{"compound": "HfTiNi2Sn2", "space_group": "Pmn21", "system": "In substituting for Sn (next to 4 Hf, 4 Ni and 2 Ti), 1 in 8", "method": "PBE", "ΔE_sub [eV]": 1.12}
{"compound": "KTlCl2", "space_group": "P-3m1", "system": "(10-10) surface, 7.5 Å film", "method": "PBEsol", "electron affinity (EA) [eV]": 2.44}
{"compound": "MnCr2O4", "space_group": "F-43m", "system": "neutral Mn vacancy (site 2 of 2), 28-atom cell", "method": "PBE+U", "total spin magnetic moment of the cell [μ_B]": 27, "largest atomic spin magnetic moment [μ_B]": 4.497}
{"compound": "(110) double perovskite Cs2AgInF6 surface", "system": "12.7 Å film", "method": "PBEsol", "ionization potential (IP) [eV]": 6.00}
{"compound": "monoclinic HfNbZr4Ti2Si8", "space_group": "Pm, no. 6", "method": "LAK", "remark": "doubtful: it includes the strain energy of another functional's geometry", "formation energy per atom [eV atom⁻¹]": -0.79}
{"compound": "α-tin(II) oxide", "system": "two-dimensional (2D) nanosheet, 1 layer", "method": "LDA (VWN)", "theoretical lowest direct bandgap [eV]": 3.079, "measured": "bulk SnO (P4/nmm): smallest direct gap = 2.5 eV"}
{"compound": "hexagonal gallium monotelluride", "space_group": "P63/mmc, no. 194", "system": "two-dimensional (2D) nanosheet, 1 layer", "method": "PBE+D3", "electron affinity (EA) [eV]": 3.80}
{"compound": "(001) tetragonal rutile vanadium(IV) oxide surface", "system": "4.1 Å film", "method": "PBEsol", "average DOS within approximately ±0.2 eV of the Fermi level [states/eV per atom]": 0.611}
{"compound": "tetragonal MnAu2 intermetallic", "space_group": "I4/mmm, no. 139", "system": "(001) slab, 4.3 Å film", "method": "SevenNet-l3i5 (machine-learned potential)", "surface formation energy [J/m2]": 1.17}
{"compound": "monoclinic ordered Ba1.5Sr1.5P2O8", "space_group": "C2/m, no. 12", "system": "Cl substituting for O (site 1 of 6), 1 in 16", "method": "PBEsol", "ΔE_sub [eV]": 4.60}
{"compound": "Ge7SeTe6", "space_group": "R3", "system": "neutral Te vacancy (site 2 of 2), 28-atom cell", "method": "r2SCAN", "remark": "doubtful: a label or description may not fit the structure that was computed", "mean radial displacement of the defect's first coordination shell (positive outward) [angstrom]": -0.721, "maximum atomic displacement in the host lattice [angstrom]": 3.404}
{"compound": "orthorhombic scandium orthotantalate", "space_group": "Cmc21, no. 36", "method": "r2SCAN", "unit cell dimension a [angstrom]": 3.734, "unit-cell parameter b [angstrom]": 15.64, "cell length c [angstrom]": 5.219, "mass per unit volume [g/cc]": 6.317, "average nearest-neighbor distance [angstrom]": 1.957, "mean bond length at the Sc site for 7-fold coordination [angstrom]": 2.260}